| crystal | space group | system | functional | remark | specific surface energy [J m⁻²] |
|---|---|---|---|---|---|
| Pd3In | Pmmn | (100) surface, 4.6 Å film | r2SCAN+SOC | - | 1.3 |
| IrTaSr | P4/nmm, no. 129 | (100) surface, d_slab = 11.3 Å | vdW-DF2 | doubtful: it includes the strain energy of another functional's geometry | 1.3 |
| RuNb5 | P4/mmm, no. 123 | (110) surface, d_slab = 6.8 Å | r²SCAN | - | 2.5 |
| AgScTe2 | P-421m, no. 113 | (001) surface, d_slab = 4.6 Å | HISS+SOC | doubtful: it includes the strain energy of another functional's geometry | 0.2 |
| Fe2Co3Pt4 | C2/m | (001) surface, 7.5 Å film | EAM (force field) | - | 2.6 |
| TaW4 | I4/m | (100) surface, 10.7 Å film | PET-OMat-S (machine-learned potential) | - | 3.4 |
| IrNaRb2Br6 | P-3m1, no. 164 | (10-10) surface, d_slab = 12.7 Å | HSE06 | - | 0.1 |
| AlPd2Sc4 | R-3m, no. 166 | (0001) surface, d_slab = 7.3 Å | WC | doubtful: it includes the strain energy of another functional's geometry | 1.0 |
| RhTa | P2/m, no. 10 | (001) surface, d_slab = 11.3 Å | r²SCAN | - | 2.3 |
| SnZr4PN2 | P-6m2, no. 187 | (11-20) surface, d_slab = 8.3 Å | SevenNet-0 (machine-learned potential) | - | 1.4 |
| ZnAg2F5 | Cmcm, no. 63 | (010) surface, d_slab = 10.8 Å | r2SCAN+SOC | - | 0.2 |
| MoTi3Si4 | Cmc21, no. 36 | (010) surface, d_slab = 9.9 Å | WC | doubtful: it includes the strain energy of another functional's geometry | 2.6 |
| V2BaF6 | P-31m, no. 162 | (11-20) surface, d_slab = 8.3 Å | HSE06 | not the ground state | 0.6 |
| IrCa2Sr | Cmcm, no. 63 | (001) surface, d_slab = 4.6 Å | r2SCAN+SOC | doubtful: it includes the strain energy of another functional's geometry | 0.5 |
| WSi2O6 | C2/c | (001) surface, 4.8 Å film | PET-OMat-S (machine-learned potential) | - | 1.4 |
| PdLaP | P63/mmc, no. 194 | (11-20) surface, d_slab = 6.3 Å | r²SCAN | - | 1.3 |
| ZnAgHf | I4mm, no. 107 | (100) surface, d_slab = 7.6 Å | mBEEF | doubtful: it includes the strain energy of another functional's geometry | 1.6 |
| Cu2BaSb2Se6 | P-1, no. 2 | (010) surface, d_slab = 13.6 Å | LDA | doubtful: it includes the strain energy of another functional's geometry | 0.2 |
| Co2RuMo3Si3 | P3m1, no. 156 | (11-20) surface, d_slab = 7.9 Å | PBEsol | - | 2.4 |
| Au2ScMg | Fm-3m, no. 225 | (110) surface, d_slab = 14.0 Å | PET-OMat-S (machine-learned potential) | - | 1.0 |
| Sr4YTe5 | I4/m | (110) surface, 14.5 Å film | PBEsol | - | 0.5 |
| Pd8AgZn2 | Immm | (010) surface, 10.3 Å film | r2SCAN+SOC | - | 1.6 |
| Sn2Ga3PtY3 | P-62m, no. 189 | (10-10) surface, d_slab = 6.3 Å | HSE06 | doubtful: it includes the strain energy of another functional's geometry | 0.9 |
| ordered TiTa0.5Nb1.5 | P-1, no. 2 | (100) surface, d_slab = 10.4 Å | vdW-DF-cx | doubtful: it includes the strain energy of another functional's geometry | 2.8 |